crystal & symmetry & functional & G [GPa] & E [GPa] \\
\hline
Pd₂YP₂ & I4/mmm & r2SCAN & 57 & 151 \\
NaTaN2 & I-42d & r2SCAN & 38 & 97 \\
GeSiO₄ & P3₁21 & r2SCAN+rVV10 & 35 & 84 \\
Be₂MgTe₃ & Cc & r2SCAN+rVV10 & 27 & 69 \\
RhTaO4 & Cmmm & r2SCAN & 86 & 232 \\
GaCo₄Ge₃ & R3 & r2SCAN & 92 & 234 \\
W₂SiO₆ & P2₁/c & r2SCAN+U & 50 & 137 \\
Os₃NiY₂Si₄ & P4̄m2 & r2SCAN & 92 & 234 \\
Y₈O₁₂F₂ & Cm & r2SCAN & 57 & 152 \\
Ir2PbSn3Ge2 & P21 & r2SCAN & 40 & 104 \\
PtNiFe & Cmmm & r2SCAN & 85 & 225 \\
NiLiF₆ & R3̄ & r2SCAN+U+rVV10 & 23 & 59 \\
Ti₅Sc₂CuO₁₄ & P1̄ & r2SCAN+U & 58 & 155 \\
W26C27 & P-6m2 & r2SCAN & 263 & 642 \\
AgTa2S4 & P63/mmc & r2SCAN+rVV10 & 29 & 77 \\
Hg₂Ta₃Zr₂C₄ & P3̄m1 & PBEsol & 94 & 243 \\
Pt₅Ni₇ & P2 & r2SCAN & 85 & 225 \\
Sn₃Rh₂S₃ & R3̄ & r2SCAN+rVV10 & 60 & 152 \\
Zr₆C₅As₂ & P3̄m1 & r2SCAN & 122 & 302 \\
Al₇ZnAg₈O₁₆ & R3̄m & r2SCAN & 57 & 155 \\
W₈HfRhLu₁₄O₄₈ & P2 & r2SCAN & 81 & 212 \\
Bi₂HgTa₅ & P4/mmm & r2SCAN & 25 & 66 \\
Ni29Ir2O32 & R-3m & r2SCAN+U & 97 & 250 \\
SnFe₂Sc & I4/mmm & r2SCAN & 56 & 143 \\